Simulation summary

Task: estimate the r²SCAN result for a defect pair of Te replacing P and N replacing P in zinc-blende GaP in F$\bar{4}$3m (charge +1, Cs symmetry, local vibrational mode: the highest of 3, mainly a stretch of Ga-N).
Answer: KE(defect N)/KE(mode) 0.92, fraction of the mode's kinetic energy on a Ga atom 2.01 Å from the defect's N atom 0.04 and tilt of the defect N atom's oscillation direction away from ⟨111⟩ 10 deg

Q: What does r²SCAN give for a defect pair of a Si-on-N antisite defect and Mg replacing Si in beta-Si$_{3}$N$_{4}$ in P6$_{3}$/m (charge -1, C1 symmetry, local vibrational mode: the 6th highest of 6, mostly of atoms other than the defect's Mg, in a phonon gap) (remark: the structure may be metastable in r2SCAN)?
A: The fraction of the mode's kinetic energy on one N atom 2.50 Å from the defect Mg atom is 0.36, the kinetic energy distribution (KED) fraction for one nitrogen atom in the vicinity of the defect is 0.17, the largest single-atom fractional contribution to the kinetic energy of the mode among 3 nearby silicon atoms is 0.08, the fraction of the mode's kinetic energy on one N atom 1.94 Å from the defect Mg atom is 0.07, the mode kinetic energy fraction on the 2nd-largest contributor of 3 nearby Si atoms is 0.06 and the modal KE fraction (nearby Si, 3rd highest value of 3) is 0.05.

Q: What does r²SCAN give for a defect pair of S replacing O and Na replacing Zn in B4 ZnO (charge +3, C1 but nearly Cs symmetry, local vibrational mode: the 2nd highest of 6 found about its light atoms, an asymmetric O-S-O stretch) (remark: further local modes may be missing)?
A: The KE(defect S)/KE(mode) is 0.35, the fraction of the mode's kinetic energy on an O atom 1.63 Å from the defect's S (larger fraction of 2 such atoms) is 0.33, the proportion of the vibrational mode's kinetic energy carried by an O neighbour 1.63 Å away from the S of the defect (lesser share of 2 such neighbours) is 0.26 and the vibration angle of the defect's S atom with respect to the c-axis is 90 deg.

Task: estimate the r²SCAN result for a defect pair of Si replacing Ge and Hf replacing Ge in quartz-type GeO$_{2}$ (charge 0, C1 symmetry, local vibrational mode: the 7th highest of 9, in a phonon gap).
Answer: fraction of the mode's kinetic energy on one O atom 1.62 Å from the defect Si atom 0.21, fraction of the mode's kinetic energy on one O atom 1.61 Å from the defect Si atom 0.18, KE(defect Si)/KE(mode) 0.18, fraction of the mode's kinetic energy on one O atom 1.63 Å from the defect Si atom 0.13, fraction of the mode's kinetic energy on one O atom 1.64 Å from the defect Si atom 0.12 and squared amplitude of the normalized mass-weighted eigenvector on a nearby Ge atom (larger value of 2 such atoms) 0.03